First-principles data

Calculations on fcc ScH2 with r2SCAN yield a λ_ep⟨(ħω)²⟩ with the r²SCAN functional of 1564 meV² and an α²F-weighted log-average phonon energy from r2SCAN of 39.7 meV.